First-principles data

At the DFT-r2SCAN level, MgHg3S4 in R3m (under uniaxial strain of +1% in the [1-100] direction) shows an average volume per atom of 25 Å³/atom.